DFT results

| compound | symmetry | case | method | theoretical band gap [eV] |
|---|---|---|---|---|
| CsRbTl2Hg2S4 | P2 | - | DFT-PBEsol | 1.37 |
| Ga$_{3}$AlS$_{6}$ | P1, #1 | - | DFT-HSE06 | 3.15 |
| AlBN2 | P3m1 | +2.25% shear strain between [11-20] and [1-100] | HSEsol | 5.30 |
| Mn2CrSn | F-43m | - | HSE03 | 0.00 |
| CuHg2AlSe4 | I-42m | - | DFT-HSE06 | 0.91 |
| GaInB$_{2}$N$_{4}$ | Amm2, #38 | under uniaxial strain of +1.2% in the [010] direction | DFT-PBEsol | 1.77 |
| Ag$_{2}$MgSrSi$_{2}$ | P$\bar{3}$m1, #164 | - | DFT (LDA) | 0.00 |
| Hf2ZrRuN4 | P-6m2 | - | DFT-PBEsol | 0.00 |
| TaVPt6 | Cmmm | - | DFT-r2SCAN | 0.00 |
| Ag$_{3}$H$_{2}$F | I4/mmm, #139 | - | evGW0@r2SCAN | 1.36 |
| MgPb$_{2}$S$_{3}$ | P$\bar{3}$m1, #164 | - | DFT-PBEsol | 0.31 |
| Nb$_{2}$HfS$_{6}$ | P$\bar{3}$1m, #162 | - | HSE03+SOC | 0.00 |